First-principles data

1. L21 Cu2TiIn, r²SCAN geometry: r²SCAN ρλ at constant λ 12.4 ×10⁻¹⁶ Ω m²
2. rock-salt LaSb (space group Fm-3m), r2SCAN structure: HSE06 (remark: without dispersion, so weakly bound layers or chains may lie too far apart; its Fermi surface is small, so slight doping could change this greatly) ρλ at constant λ 201 ×10⁻¹⁶ Ω m²
3. Ta3Ge (space group I-4), r2SCAN structure: HSE06 product of bulk resistivity and electron mean free path for current along a, with constant mean free path 34.6 ×10⁻¹⁶ Ω m², (ρ₀λ)_c, constant mean free path 47.8 ×10⁻¹⁶ Ω m², ratio λ/⟨σ⟩ of mean free path to direction-averaged conductivity (constant λ) 38.2 ×10⁻¹⁶ Ω m²
4. Pd5ZnP (space group P4/mmm): TASK (remark: not checked against measurements) product of bulk resistivity and electron mean free path for current along a, with constant mean free path 17.5 ×10⁻¹⁶ Ω m², (ρ₀λ)_c, constant mean free path 12.3 ×10⁻¹⁶ Ω m², orientation-averaged ρ₀λ figure of merit in the constant-mean-free-path approximation 15.4 ×10⁻¹⁶ Ω m²
5. tetragonal ScCu2Si2 (space group I4/mmm), r²SCAN geometry: LAK product of bulk resistivity and electron mean free path for current along a, with constant mean free path 18.4 ×10⁻¹⁶ Ω m², (ρ₀λ)_c, constant mean free path 18.6 ×10⁻¹⁶ Ω m², ratio λ/⟨σ⟩ of mean free path to direction-averaged conductivity (constant λ) 18.5 ×10⁻¹⁶ Ω m²
6. Nb3Ga2 (space group P4/mbm), r2SCAN structure: LAK product of bulk resistivity and electron mean free path for current along a, with constant mean free path 25.9 ×10⁻¹⁶ Ω m², (ρ₀λ)_c, constant mean free path 11.5 ×10⁻¹⁶ Ω m², ratio λ/⟨σ⟩ of mean free path to direction-averaged conductivity (constant λ) 18.3 ×10⁻¹⁶ Ω m²
7. trigonal La2PI2 (space group P-3m1), r²SCAN geometry: LAK (remark: without dispersion, so weakly bound layers or chains may lie too far apart) product of bulk resistivity and electron mean free path for current along a, with constant mean free path 25.6 ×10⁻¹⁶ Ω m², (ρ₀λ)_c, constant mean free path 1810 ×10⁻¹⁶ Ω m², ratio λ/⟨σ⟩ of mean free path to direction-averaged conductivity (constant λ) 38.1 ×10⁻¹⁶ Ω m²
8. hexagonal Zr5ZnSn3 (space group P63/mcm), r²SCAN geometry: r2SCAN + spin-orbit coupling product of bulk resistivity and electron mean free path for current along a, with constant mean free path 40.7 ×10⁻¹⁶ Ω m², (ρ₀λ)_c, constant mean free path 11.4 ×10⁻¹⁶ Ω m², ratio λ/⟨σ⟩ of mean free path to direction-averaged conductivity (constant λ) 21.9 ×10⁻¹⁶ Ω m²